Computed values

Within HSE06, Ta3NbO10 in P1 (+3% uniaxial strain along [100]) is found to have a calculated direct gap Eg,dir of 4.594 eV.
Within r²SCAN+rVV10, SnTe2 in P63mc (-1% biaxial strain in the (0001) plane) is found to have a cell length a of 4.116 angstrom, a c of 13.03 angstrom, a crystal density of 6.498 g/cm^3, a ⟨dNN⟩ of 2.957 angstrom, a smallest first-neighbour distance of tin of 2.955 angstrom and a largest Sn–ligand distance in the first coordination shell of 2.963 angstrom.
Within PBEsol, In₃Al₄AsBi₆ in R3m is found to have a V/N of 33.1 Å3/atom.
AuAlSnSe4 in P1 was studied in HSE06 (remark: doubtful: it includes the strain energy of another functional's geometry), where its energy difference ΔE with respect to the I4̄ ordered configuration equals 59.94 meV atom⁻¹.
TaWMoN3 in R3 (+0.75% uniaxial strain along [0001]) was studied in r²SCAN, where its cell length a equals 4.960 angstrom, its c equals 17.48 angstrom, its crystal density equals 13.45 g/cm^3, its ⟨dNN⟩ equals 2.190 angstrom, its smallest first-neighbour distance of nitrogen equals 2.184 angstrom and its largest N–ligand distance in the first coordination shell equals 2.225 angstrom.
KNaMnH6 in F-43m was studied in MACE-MPA-0 (machine-learned potential), where its ΔHf equals -0.11 eV per atom.
KIrSe₂ in P3̄m1 was studied in GAM, where its electron effective mass m* equals 0.37 m_0.
Within PBEsol, Hf2MnNi3 in R-3m (spins parallel) is found to have a cell length a of 4.867 angstrom, a c of 11.88 angstrom, a crystal density of 12.02 g/cm^3 and a ⟨dNN⟩ of 2.560 angstrom.
La₂TiZnAs₂O₂ in P4̄m2 (uniaxial strain ε = +1.5% along [100]) was studied in r²SCAN, where its V/N equals 19.4 Å3/atom.
Within PBEsol, MgZrIrIn in F-43m is found to have a harmonic mean of the directional hole effective masses of 0.562 m_0, a VRH shear modulus G of 52.61 GPa, a VRH-averaged elastic modulus E of 140.5 GPa, an elastic modulus C11 of 169.0 GPa and an elastic modulus C12 of 128.4 GPa.
SiTe₂ in Pa3̄ (uniaxial strain ε = -0.8% along [111]) was studied in PET-OMAD-S (machine-learned potential), where its energy relative to the unstrained structure equals 0.145 meV atom⁻¹ and its uniaxial tensile stress (negative in compression) equals -0.217 GPa.
Ta₇Mo in I4/mmm ((001) biaxial strain, ε = +0.5%) was studied in TM, where its V/N equals 17.6 Å3/atom.
K2NiF4-type Sr₂RuO₄ (at a pressure of 5 GPa) was studied in AM05, where its calculated electronic band gap equals 0.00 eV.
Within r²SCAN, Ni₁₂AlAgCu₂ in P1̄ ((010) biaxial strain, ε = +1.5%) is found to have a largest Ag–ligand distance in the first coordination shell of 2.588 angstrom and a strain component in the direction normal to (010) of -1.664 %.
Within HSE06, PtTl₂F₆ in P3̄m1 is found to have a calculated electronic band gap of 3.87 eV.
Within PBEsol, Sc₆Sn₂S in P3̄m1 is found to have a ΔHf of -0.82 eV per atom.
Within SevenNet-0 (machine-learned potential), La₄In₅Te₁₃ in Pbam is found to have a VRH shear modulus G of 12.58 GPa, a VRH-averaged elastic modulus E of 34.12 GPa, a Poisson's ratio νH in the Hill approximation of 0.356, a polycrystalline P-wave velocity of 3.032 km s⁻¹, a polycrystalline transverse sound velocity of 1.432 km s⁻¹ and a Debye temperature (elastic) of 147.6 K.
Within HSE06+D3(BJ), Zr3S3Se2Te in P3m1 (-0.8% biaxial strain in the (0001) plane) is found to have a calculated electronic band gap of 0.00 eV.
Ta₃NbW₂Co₂ in Pmm2 was studied in HSE12s (remark: doubtful: a missing or small moment may come from starting with too little spin, or none), where its V/N equals 15.6 Å3/atom.
Within evGW0+BSE, CuNCO in Cmcm is found to have a binding energy of the lowest zero-momentum exciton of 0.413 eV and a refractive index at λ = 589 nm from the Bethe–Salpeter equation of 2.357.
Within AM05, Co₂CuAl₃ in P4/mmm ((100) biaxial strain, ε = -0.75%) is found to have a V/N of 11.7 Å3/atom.
Within HSE06, LaYO₃ in R3̄ ((112̄0) biaxial strain, ε = -0.75%) is found to have a V/N of 15.8 Å3/atom.
InAl₄PSb₄ in I4̄ (at a pressure of 1.5 GPa) was studied in HSE06, where its cell length a equals 9.540 angstrom, its c equals 6.045 angstrom, its crystal density equals 4.472 g/cm^3, its ⟨dNN⟩ equals 2.530 angstrom, its smallest first-neighbour distance of aluminum equals 2.390 angstrom and its largest Al–ligand distance in the first coordination shell equals 2.649 angstrom.
Ta₃VCrN₅ in R3m was studied in HISS, where its net magnetization equals 0.44 μ_B/atom.
Within HSE06, monoclinic Bi₂O₃ (uniaxial strain ε = +1% along [100]) is found to have a calculated electronic band gap of 3.27 eV. As measured, unstrained Bi2O3 (α, monoclinic, P21/c) has a band gap of 2.8 eV.
Within r²SCAN+rVV10, Na₃Mn₂BiO₆ in C2/m (at a pressure of 15 GPa) is found to have a calculated electronic band gap of 1.14 eV.
Within PBEsol, Ga2Se3 in P61 (+1% biaxial strain in the (10-10) plane, other dimensions held) is found to have an electron effective mass m* of 0.13 m_0.
Y₃ScGa₄O₁₂ in Pm was studied in LDA (remark: doubtful: it includes the strain energy of another functional's geometry), where its ΔHf equals -3.04 eV per atom.
Ga2Al2B3N7 in R3m was studied in r²SCAN, where its ΔHf equals -0.89 eV per atom.
Within PBEsol+DMFT, Cr₃HfCN₃ in P4/mmm is found to have a calculated electronic band gap of 0.00 eV.
Within SOGGA, BaSrAu₃ in Amm2 (at a pressure of 6 GPa) is found to have a V/N of 24.6 Å3/atom.
Sr₂Ca₄SeTe₅ in C2/m (uniaxial strain ε = -1% along [010]) was studied in HSE06, where its calculated electronic band gap equals 2.38 eV.